DFT results

| compound | symmetry | functional | bulk modulus [GPa] |
|---|---|---|---|
| Hf5ZrS8 | Pm | DFT (r2SCAN) | 102 |